First-principles data

crystal & space group & theory & mean electron mass [m_e] \\
\hline
Sc2InAl2N5 & C2/m & HISS & 0.52 \\